monoclinic strontium pyroantimonate (Sr2Sb2O7) in C2/m / r²SCAN / hole mass (harmonic mean over directions): 2.173 m_e
rhombohedral C4Cl3CoGeO4 in R3, at 1.5 gigapascals / optB88-vdW (remark: doubtful) / hole mass (harmonic mean over directions): 5.506 m_e
tetragonal ordered Cd0.5Zn0.5Te in P-4m2, uniaxially strained by +2% along [110] / PBEsol / hole mass (harmonic mean over directions): 0.155 m_e / median energy of the optical transitions: 4.083 eV / energy relative to the unstrained cell: 1.167 meV/atom / uniaxial stress, positive in tension: 0.662 GPa
Bi3GaS3Te3 in Pm / r2SCAN+rVV10 / hole mass (harmonic mean over directions): 0.595 m_e
hexagonal MoSe6W2 in P-6m2, at 1.5 gigapascals / rev-vdW-DF2 / hole mass (harmonic mean over directions): 0.939 m_e
InGa3P4 in P-4m2, on the lattice of InAl3P4 / r²SCAN / hole mass (harmonic mean over directions): 0.230 m_e
tetragonal tungsten trioxide in P4/nmm, +2.25% [100]/[001] shear strain / GLLB-SC (remark: doubtful) / hole mass (harmonic mean over directions): 1.239 m_e
Cd2InSbO6 in R3 / revTPSS / hole mass (harmonic mean over directions): 2.267 m_e